{"formula": "WSTe", "case": "sheet", "xc": "DFT-PBEsol", "electron affinity [eV]": 3.71}
{"formula": "14H-lead iodide", "sg": "P3m1", "case": "isolated sheet, 2 layers", "xc": "hybrid DFT (HSE06)", "electron affinity [eV]": 3.65}
{"formula": "ordered Sn₀.₂₅Ge₀.₇₅ (010)", "sg": "Imm2", "case": "13.7 Å film, hydrogen-capped", "xc": "hybrid DFT (HSE06)", "remark": "doubtful", "electron affinity [eV]": 4.24}
{"formula": "Ag1 Cl2 Cs1", "case": "(001) slab, about 11 Å thick, with Cu for the outermost Ag", "xc": "DFT-PBEsol", "electron affinity [eV]": 2.58}
{"formula": "K1 Na1 O6 Ru2 (001)", "sg": "C2/c", "case": "13.7 Å film", "xc": "DFT (r2SCAN)", "remark": "not the ground state; doubtful", "electron affinity [eV]": 4.03}
{"formula": "Bi4 S2 Sb2 Te7", "sg": "P1", "case": "isolated sheet, 1 layer", "xc": "DFT (LDA)", "remark": "doubtful", "electron affinity [eV]": 4.92}
{"formula": "ordered GaTe₀.₅S₀.₅", "case": "isolated sheet", "xc": "DFT (LDA)", "remark": "doubtful", "electron affinity [eV]": 4.23}
{"formula": "Ca1 Hf1 La2 O6 (010)", "sg": "P2₁/c", "case": "11.9 Å film", "xc": "BEEF-vdW", "electron affinity [eV]": 2.65}